First-principles data

[MACE-MPA-0 (machine-learned potential)] AlB2-type TaB₂, niobium-for-tantalum substitution (Nb_Ta), substituted fraction x = 1/8: substitutional energy = -0.16 eV
[hybrid DFT (HSE06)] InCrO₂ (space group R3̄m, no. 166), magnesium-for-indium substitution (Mg_In), substituted fraction x = 1/7: substitutional energy = -0.72 eV
[r2SCAN+rVV10] FeCo2AlC (space group P2/m), Mo substituting for Fe, 1 in 6 (remark: doubtful: it includes the strain energy of another functional's geometry): substitutional energy = 0.30 eV
[hybrid DFT (HSE06)] LaY₄Ag (space group P4/mmm, no. 123), cadmium-for-silver substitution (Cd_Ag), substituted fraction x = 1/4: substitutional energy = -0.15 eV
[DFT (PBEsol)] L10 CoPt, silicon-for-cobalt substitution (Si_Co), substituted fraction x = 1/16: substitutional energy = -1.25 eV
[AM05] Pd (space group Fm3̄m, no. 225), substitutional tungsten (W_Pd), substituted fraction x = 1/27 (remark: doubtful: it includes the strain energy of another functional's geometry): substitutional energy = -1.47 eV
[DFT (r2SCAN)] Ru₃PtGa₄ (space group R3̄m, no. 166), germanium-for-gallium substitution (Ge_Ga) (14-fold site), substituted fraction x = 1/16: substitutional energy = 0.31 eV
[DFT (PBEsol)] Sc3AlO6 (space group Cmc21), Cl substituting for O (site 2 of 4), 1 in 24: substitutional energy = 5.34 eV
[rVV10] Ta₂PdS₆ (space group C2/m, no. 12), iron-for-palladium substitution (Fe_Pd), substituted fraction x = 1/5: substitutional energy = 0.47 eV
[r2SCAN+SOC] Rb2Pt3Se4 (space group Fmmm), Ba substituting for Rb, 1 in 8: substitutional energy = -0.33 eV
[DFT (PBEsol)] wolframite-type MgMoO₄, calcium-for-magnesium substitution (Ca_Mg), substituted fraction x = 1/4: substitutional energy = -0.72 eV
[DFT (PBEsol)] AlSnO₃ (space group P3̄1m, no. 162), germanium-for-aluminum substitution (Ge_Al), substituted fraction x = 1/6: substitutional energy = 4.11 eV
[DFT (r2SCAN)] Li₄SSe (space group P4/mmm, no. 123), chlorine-for-sulfur substitution (Cl_S), substituted fraction x = 1/4: substitutional energy = 1.79 eV
[hybrid DFT (HSE06)] W₂AgCuAl₈ (space group P312, no. 149), niobium-for-tungsten substitution (Nb_W) (next to 9 Al and 3 Cu), substituted fraction x = 1/6: substitutional energy = -0.56 eV
[r2SCAN+D3(BJ)] CaGe₂O₅ (space group P1̄, no. 2), tantalum-for-calcium substitution (Ta_Ca), substituted fraction x = 1/4: substitutional energy = 5.30 eV
[hybrid DFT (HSE06)] Pt3Al (space group P4/mbm), Fe substituting for Al, 1 in 8 (remark: doubtful: it includes the strain energy of another functional's geometry): substitutional energy = 1.76 eV